Simulation summary

1. RuSeTe (#14), substitutional P on the Te site (PTe), 1 of 8 replaced: HSE06 (remark: doubtful: it includes the strain energy of another functional's geometry) ΔE_sub 0.87 eV
2. V-Mo-Cr compound V4MoCr3 (#47), substitutional Co on the Cr site (Co_Cr) (14-fold site), 1 of 12 replaced: vdW-DF2 (remark: doubtful: it includes the strain energy of another functional's geometry) ΔE_sub -0.47 eV
3. yttrium hafnium nitride Y2HfN3 (#139), substitutional Ta on the Y site (TaY), 1 of 10 replaced: r²SCAN-L (remark: doubtful: it includes the strain energy of another functional's geometry) ΔE_sub 1.88 eV
4. lanthanum copper oxide LaCuO3 (#167), substitutional Te on the Cu site (TeCu), 1 of 8 replaced: SG4 (remark: doubtful: it includes the strain energy of another functional's geometry) ΔE_sub -2.65 eV
5. Sr2MgPt2Sn3 (Cm), Cd substituting for Sn (site 3 of 3), 1 in 12: HSE06 ΔE_sub 0.68 eV
6. titanium sulfide Ti2S3 (#148), substitutional P on the S site (PS), 1 of 18 replaced: r²SCAN+SOC (remark: doubtful: it includes the strain energy of another functional's geometry) ΔE_sub 1.41 eV
7. As2Se3, substitutional S on the Se site (SSe) (3-fold site) in a sheet, 1 of 27 replaced: LDA (remark: doubtful: it includes the strain energy of another functional's geometry) ΔE_sub -0.05 eV
8. lanthanum bismuth nitride La7Bi3N2 (#139), substitutional In on the Bi site (InBi) (9-fold site), 1 of 6 replaced: PBEsol ΔE_sub 1.16 eV
9. La3STe2 (#164), substitutional P on the Te site (PTe), 1 of 8 replaced: r2SCAN ΔE_sub -0.26 eV
10. B2BaMgO5 (#5), substitutional La on the Ba site (LaBa), 1 of 6 replaced: r2SCAN ΔE_sub 1.56 eV
11. magnesium cadmium zinc sulfide Mg3Cd2Zn3S8 (#6), substitutional In on the Mg site (InMg) (site 3 of 3), 1 of 6 replaced: HSE06 ΔE_sub 3.19 eV
12. GdNi2 (Fd-3m), Lu substituting for Gd, 1 in 8: PET-OMat-S (machine-learned potential) ΔE_sub -0.33 eV
13. 6R-Se2Ta, substitutional Re on the Ta site (ReTa) (site 2 of 2), 1 of 8 replaced: rVV10 ΔE_sub 1.00 eV
14. yttrium rhodium boride YRh3B2 (#191), substitutional S on the B site (SB), 1 of 12 replaced: r²SCAN+SOC ΔE_sub 0.01 eV
15. calcium thallium oxide CaTl2O4 (#63), substitutional Pb on the Tl site (PbTl), 1 of 12 replaced: LDA (remark: doubtful: it includes the strain energy of another functional's geometry) ΔE_sub -0.85 eV
16. CCaGe2Mo2 (#123), substitutional S on the C site (SC), 1 of 4 replaced: r2SCAN ΔE_sub -0.76 eV